- amorphous In-Ga-Zn oxide (In:Ga:Zn = 10:1:1), O atom (bonded to 4 In; 2.94 Å from the defect) at an O vacancy holding one H (charge -1; as H on metal; the missing O was bonded to 4 In; nearest metals In at 1.7 Å, In at 1.9 Å, In at 2.2 Å, In at 3.1 Å and In at 3.7 Å): HSE06 on r2SCAN geometries (remark: such values missed their lab check; a learned potential made the glass; it may ionize in a larger cell; metals trap two of the electrons, and in HSE06 such forms are almost never as stable as charge +1) quadrupole coupling C_Q of ¹⁷O -2.94 MHz
- the gas-phase dissociative electron attachment e⁻ + SiCl2(OH)2 → SiCl2(OH)⁻ + OH: PBE0-D3(BJ)//ωB97X-D3(BJ) (remark: not checked against measurements) thermochemical threshold energy at 0 K 2.98 eV
- bare W(110), N atom (in C6H18N3Ti; bonded to 2 C and Ti, and to W of the surface; one of 2 alike) of the adsorbed product of the step Ti(NMe2)4 → Ti(NMe2)3* + NMe2*, coverage 0.88 per nm²: RPBE ΔSCF on r2SCAN+rVV10 geometries (remark: not checked against measurements; the product may have lower forms) core-level N 1s binding-energy shift (relative to N bonded to 2 C and Ti in gaseous Ti(NMe2)4, after adding the adsorbate-free surface's work function) 0.38 eV
- gaseous Bi(OMe)3, name: trimethoxobismuth: ωB97X-D3(BJ) zero-point energy 3.414 eV
- NH2/NH-terminated amorphous Si3N4 (4.3 NH2/nm², 4.3 NH/nm²), reaction Hacac → acac* + H* (by O-H scission, opening one of the surface's Si-N bonds; Hacac = acetylacetone (enol)), slab cell with a surface area of 1.16 nm²: rev-vdW-DF2//r2SCAN+rVV10 (remark: not checked against measurements; its edge-sharing tetrahedra may be unusually reactive; one patch of a glass that a learned potential made; the slab has a lower form) reaction energy (from the separated reactants to the adsorbed products) -0.57 eV
- single Co adatom at a close-packed step on the Cu(100) surface: GGA-PBEsol energy at the step's foot relative to the terrace -0.525 eV
- a Ga dangling bond (backed by three N) near the interface of HfO2 on GaN(0001), 0.7 Å into the GaN from interface 1, the Ga face, (0001), of GaN against HfO2, total charge 0, reaction: Ga• + H2 → Ga-H + H: HSE (remark: one path at one site in one model; the released atom ends up bonded, not free; a doubtful saddle; no saddle lies above both ends; not checked against measurements) forward barrier 0.87 eV
- HF2⁻ attack in water that cleaves the Ge–O bond of GeF3-OSiH3 (a molecular model of SiGe oxide), 3 additional explicit water molecules, 1 M etchant, associative mechanism: ωB97M-V/SMD//B3LYP-D4 (remark: this method missed its lab check; no saddle was found, so a constrained structure stands in for it) electronic energy of the first transition state relative to the separated reactants (Ge-F forms) -28.2 kJ/mol
- bare monoclinic HfO2(-111), surface Hf atom (bonded to 5 O, and to 2 F of the adsorbate; 0.8 Å below the adsorbate-free surface's top heavy atom) beside reacted WF6 (split into F5W (on Hf and O) and F (on Hf)), coverage 0.76 per nm²: PBEsol ΔSCF on r2SCAN+rVV10 geometries (remark: its lab check passed, but had no case like this; other products may be lower; less sure for a transition metal in a compound) core-level Hf 4f7/2 binding-energy shift (relative to the substrate's own line) 0.54 eV
- polar orthorhombic (Pca21) ZrO2 with Sc on 6.25% of the cation sites and compensating vacancies on 1.56% of the O sites, (001) film at +3% biaxial strain, one quasi-random Zr30Sc2O63 cell: LDA (remark: not checked against measurements) lattice constant a 5.357 Å, lattice constant b 5.166 Å, lattice constant c 4.946 Å
- (110) surface of NiAl with 1.1 terrace F per nm², etch step *Ni + *F → NiF(g) (the Ni is an adatom, and takes F from the terrace), A = 0.92 nm² per surface cell: RPBE//r2SCAN+rVV10 (remark: not checked against measurements; another form of the site takes a further ligand with no barrier) activation barrier 0.13 eV, reverse barrier (from the adsorbed products) -0.08 eV
- the gas-phase dissociative electron attachment e⁻ + SiFBrI2 → SiFI2⁻ + Br: CCSD(T)//ωB97X-D3(BJ) (remark: not checked against measurements) thermochemical threshold energy at 0 K 0.67 eV
- MoN(CO)3/β-Mo2N(001) (mixed Mo/N termination): r2SCAN+rVV10//rev-vdW-DF2 (remark: the same calculation in rev-vdW-DF2 missed its lab check) formation energy (against Mo(s), CH4(g), H2O(g), NH3(g) and H2(g)) 4.31 eV
- an isolated pair of neutral Co and In atoms, lowest electronic state found, relative to the separate atoms: scalar-relativistic PBE0 (remark: not checked against measurements) interaction energy (0.3 Å apart) 8346.9 eV, interaction energy (0.35 Å apart) 5622.7 eV, interaction energy (0.4 Å apart) 3914.1 eV, interaction energy (0.45 Å apart) 2823.6 eV, interaction energy (0.5 Å apart) 2051.0 eV, interaction energy (0.6 Å apart) 1079.8 eV
- wurtzite Al0.67Sc0.33N(0001) film sandwiched between two Al(111) electrodes under short-circuit boundary conditions, 8 cation planes thick, ordered alloy with zigzag chains of the rarer cation, fcc Al strained to fit the film, abrupt single-domain model, with 2/3 N added for each outermost cation at its top interface, polarized away from the top interface: r2SCAN+rVV10 (remark: not checked against measurements; an electrode reconstructed) out-of-plane polarization in the film's middle as a share of the bulk's 100 %
- anatase cell of 8 TiO2 units with 1 Y and 1 V occupying Ti positions, lowest in energy of the arrangements tried, cell shape and volume relaxed: HSE06 on r2SCAN+rVV10 geometries (remark: the same calculation in r2SCAN+rVV10 missed its lab check; functionals give different forms of the rutile cell; these methods wrongly put other TiO2 phases below rutile) energy relative to the rutile phase -87.7 meV per formula unit
- otherwise hydrogen-saturated 2×1 silicon (001) surface, band of the antisymmetric B-Cl stretch of Cl bonded to B (one mode per cell) at the reacting site after the step BCl3(g) → BCl2* + Cl* (at the two atoms of one dimer (bare Si and bare Si)), A_cell = 2.4 nm²: GGA-PBEsol (remark: not checked against measurements; the product may have lower forms; rough, from few k-points) infrared intensity (per cell, summed over both in-plane directions) 190 km/mol
- gaseous Cu(acac)(CO), name: (acetylacetonato)(carbonyl)copper: r2SCAN-D4//ωB97X-D3(BJ) (remark: not checked against measurements; an electronic state is unsure) vertical ionization energy 8.00 eV
- SiN:H (amorphous, H content 20 at.%, model Si44N62H26), reaction Si-N + H2O → Si-OH + H-N of one molecule with one Si-N bond, lowest identified by screening such bonds: PBE0-D3(BJ) on r2SCAN+rVV10 geometries (remark: barely checked against measurements; the glass is a bond-switching model; probably about 0.2 eV too low, to judge by coupled cluster on molecules; includes a lasting rearrangement of the glass) transition-state energy (relative to the free gas and the empty glass) -0.04 eV
- Si-terminated IrSi(011) slab with Sb substituted at one Si site 2.7 Å below the surface, b < a < c setting: r2SCAN+rVV10 on rescaled rev-vdW-DF2 geometries (remark: the same calculation in rev-vdW-DF2 missed its lab check on pure metals; reference state: a whole plane shifted sideways, so it may depend on the slab's size) segregation energy (from the like site 4.5 Å deep, negative if this site is favored) 0.13 eV
- Ti(NH3)Br4(ads) → TiBr4(ads) + NH3(ads) on mixed-terminated (N/Ti) TiN(100): harmonic transition-state theory on rev-vdW-DF2 (remark: this method missed its lab check on barriers; a lower minimum than the products' lies just after the saddle; only an estimate, as no saddle converged) log10 of the backward rate constant in s⁻¹ (300 °C, per site at unit coverages) 8.1
- freestanding (101)-oriented ZrO2 thin film 8 cation layers thick, cut from the ferroelectric orthorhombic Pca2_1 phase, polar axis: c, adsorbates: none: r2SCAN+rVV10 (remark: not checked against measurements; it may have no barrier to the lower form; only metastable) effective coordination number in cation layer 7 (counted from the polarization's positive face) 6.0, effective coordination number in cation layer 8 (counted from the polarization's positive face) 4.8
- hexagonal GaN (P6_3mc, No. 186), deformation-type intrinsic stacking fault (I2) on (0001), repeat distance 52 Å: HSE06 on r2SCAN geometries calculated band gap without the fault 3.214 eV
- α-cristobalite SiO2(101) surface with a single-silanol density of 4.9 nm⁻², reaction O-TaCl4* + SiH4 → O-TaHCl3* + SiH3Cl (ligand swap with a co-reactant; following O-H* + TaCl5 → O-TaCl4* + HCl; the grafted Ta is bonded to one O and one OH of the surface), lateral cell area of 1.63 nm²: transition-state theory on HSE06-D3(BJ)//r2SCAN+rVV10 (remark: not checked against measurements) log10 of the rate of crossing the barrier in s⁻¹ (from the gas at 1 Torr, per free site, 100 °C) -5.8, log10 of the rate of crossing the barrier in s⁻¹ (from the gas at 1 Torr, per free site, 200 °C) -3.9, log10 of the rate of crossing the barrier in s⁻¹ (from the gas at 1 Torr, per free site, 300 °C) -2.6, log10 of the rate of crossing the barrier in s⁻¹ (from the gas at 1 Torr, per free site, 400 °C) -1.7, log10 of the rate constant of crossing the barrier in s⁻¹ (from the adsorbed state, 100 °C) -1.3, log10 of the rate constant of crossing the barrier in s⁻¹ (from the adsorbed state, 200 °C) 1.4
- [Fe(H2O)6]³⁺(aq) + C3H5NO2S²⁻(aq) ⇌ [Fe(C3H5NO2S)(H2O)3]⁺(aq) + 3 H2O, ligand, in any protonation state: L-cysteinate: LC-ωPBE-D3(BJ)/SMD//B3LYP-D4 with no outer waters (remark: the same calculation in ωB97M-V/SMD missed its lab check; the method's mean absolute error on like measurements is 8.8 log units; a ligand is largely a radical, so the oxidation state is only formal) log10 of the binding constant at 25 °C 49.6
- 1L-MoS2, one impact of a neutral 5 eV H atom, incident along the normal, aimed at a point 0.1 Å from the highest Mo atom, on a line that passes 1.77 Å from S at the top and 1.80 Å from S at the top, slab at 0 K, depths below the host's highest atom, negative above it: r2SCAN molecular dynamics (remark: one trajectory, not a mean) distance from the projectile to its nearest atom (at 12.3 fs) 1.46 Å, distance from the projectile to its nearest atom (at 14.5 fs) 1.70 Å, distance from the projectile to its nearest atom (at 16.6 fs) 1.90 Å, distance from the projectile to its nearest atom (at 18.7 fs) 2.26 Å, distance from the projectile to its nearest atom (at 20.8 fs) 2.71 Å, distance from the projectile to its nearest atom (at 22.9 fs) 3.22 Å
- wurtzite AlN with Li on 8.33% of the cation sites and Ti on 16.7% of the cation sites, stress-free, one quasi-random Al36Ti8Li4N48 cell: r2SCAN+rVV10 longitudinal sound speed along c at open circuit 9.45 km/s
- elementary step BHF2* + * → BF2* + H* on Ru(0001): r2SCAN+rVV10//rev-vdW-DF2 (remark: the same calculation in rev-vdW-DF2 missed its lab check) activation barrier from the adsorbed reactant 0.03 eV, energy of the transition state relative to the gas-phase reactant -1.26 eV
- a-SiO2/a-InGaZnO4 stack, O atom (bonded to 2 In at 1.97 to 2.01 Å and 1 Zn at 1.98 Å; 3.7 Å from the defect's centre; 1.0 Å into the amorphous InGaZnO4 from the interface) at an O vacancy with added H (charge +2; spin moment 1 μB; 1.4 Å into the amorphous InGaZnO4 from the interface) in a stack: r2SCAN ΔSCF on HSE06 geometries (remark: atoms' shifts narrowly missed their lab check; one small model of the interface; the mean of any spin-split line; includes a wider rearrangement of the stack; atoms move off their sites; the passivant doesn't stay bonded at the defect) core-level O 1s binding-energy shift (relative to the same atom without the defect) 0.33 eV
- hexagonal Co (P6_3/mmc, No. 194), N at a vacancy trap site, FM order, CN(N–Co) = 5: RPBE (remark: not checked against measurements) binding energy of interstitial N to the vacancy (positive if they attract, without zero-point energy) 0.48 eV, binding energy of interstitial N to the vacancy (positive if they attract, with zero-point energy) 0.48 eV
- Zr-substituted wurtzite AlN (cation-site fraction 18.8%) with compensating cation vacancies (cation-site fraction 6.25%), stress-free, Al36Zr9N48 SQS supercell, one configuration, monodomain: r2SCAN+rVV10 (remark: not checked against measurements) piezoelectric constant e33 1.92 C/m², piezoelectric constant e31 -0.53 C/m², piezoelectric constant e15 -0.30 C/m², piezoelectric constant e31,f of a clamped film -1.38 C/m²
- amorphous mixed oxide of indium, gallium and zinc in the atomic proportions 1:1:4, O atom (bonded to 1 In and 3 Zn at 1.94 to 2.13 Å), melt-quench model no. 1, without defects: r2SCAN with semicore states (remark: such values missed their lab check; a learned potential made the glass) quadrupole coupling C_Q of ¹⁷O 3.70 MHz